{"formula": "Hf6GeSb2", "sg": "P-62m", "xc": "r2SCAN", "reflectance (450 nm) [%]": 47, "reflectance (550 nm) [%]": 61, "reflectance (633 nm) [%]": 61, "reflectance (650 nm) [%]": 61}
{"formula": "YAg2Ga2", "sg": "P4/nmm", "xc": "r2SCAN", "reflectance (450 nm) [%]": 47, "reflectance (550 nm) [%]": 54, "reflectance (633 nm) [%]": 61, "reflectance (650 nm) [%]": 62}
{"formula": "Zn2GaAl", "sg": "P4/mmm", "xc": "r2SCAN", "reflectance (450 nm) [%]": 87, "reflectance (550 nm) [%]": 87, "reflectance (633 nm) [%]": 81, "reflectance (650 nm) [%]": 81}
{"formula": "FeNiIr4Ga2", "sg": "P4/mmm", "xc": "r2SCAN", "reflectance (450 nm) [%]": 58, "reflectance (550 nm) [%]": 55, "reflectance (633 nm) [%]": 56, "reflectance (650 nm) [%]": 56}
{"formula": "Pd7InGa2", "sg": "I4/mmm", "xc": "r2SCAN", "reflectance (450 nm) [%]": 54, "reflectance (550 nm) [%]": 61, "reflectance (633 nm) [%]": 62, "reflectance (650 nm) [%]": 62}
{"formula": "CsCl-type PuTe", "xc": "r²SCAN+rVV10", "reflectance (450 nm) [%]": 32, "reflectance (550 nm) [%]": 31, "reflectance (633 nm) [%]": 29, "reflectance (650 nm) [%]": 28}
{"formula": "Nb6VPt", "sg": "Pm-3", "xc": "r2SCAN", "reflectance (450 nm) [%]": 61, "reflectance (550 nm) [%]": 67, "reflectance (633 nm) [%]": 67, "reflectance (650 nm) [%]": 67}
{"formula": "SrCu2Ga", "sg": "Pmmn", "xc": "r2SCAN", "reflectance (450 nm) [%]": 57, "reflectance (550 nm) [%]": 67, "reflectance (633 nm) [%]": 71, "reflectance (650 nm) [%]": 72}
{"formula": "Sc3NS2", "sg": "P-3m1", "xc": "r2SCAN", "reflectance (450 nm) [%]": 12, "reflectance (550 nm) [%]": 21, "reflectance (633 nm) [%]": 45, "reflectance (650 nm) [%]": 50}
{"formula": "BaCuAsF", "sg": "P4/nmm", "xc": "r2SCAN", "reflectance (450 nm) [%]": 18, "reflectance (550 nm) [%]": 23, "reflectance (633 nm) [%]": 17, "reflectance (650 nm) [%]": 15}
{"formula": "TaCr3Ga2C2", "sg": "P3m1", "xc": "r2SCAN", "reflectance (450 nm) [%]": 48, "reflectance (550 nm) [%]": 53, "reflectance (633 nm) [%]": 51, "reflectance (650 nm) [%]": 49}
{"formula": "Zn5Ga", "sg": "Amm2", "xc": "r2SCAN", "reflectance (450 nm) [%]": 84, "reflectance (550 nm) [%]": 81, "reflectance (633 nm) [%]": 75, "reflectance (650 nm) [%]": 73}
{"formula": "CaZr4Zn5", "sg": "P4/mmm", "xc": "r2SCAN", "reflectance (450 nm) [%]": 52, "reflectance (550 nm) [%]": 55, "reflectance (633 nm) [%]": 53, "reflectance (650 nm) [%]": 53}
{"formula": "Sc5Mg2Rh2Pd", "sg": "P4/mbm", "xc": "r2SCAN", "reflectance (450 nm) [%]": 48, "reflectance (550 nm) [%]": 50, "reflectance (633 nm) [%]": 57, "reflectance (650 nm) [%]": 58}
{"formula": "BaCa2LaRh", "sg": "P4/mmm", "xc": "r2SCAN", "reflectance (450 nm) [%]": 49, "reflectance (550 nm) [%]": 47, "reflectance (633 nm) [%]": 50, "reflectance (650 nm) [%]": 50}
{"formula": "Ti2Pd3Au6", "sg": "C2/m", "xc": "r2SCAN", "reflectance (450 nm) [%]": 63, "reflectance (550 nm) [%]": 56, "reflectance (633 nm) [%]": 53, "reflectance (650 nm) [%]": 53}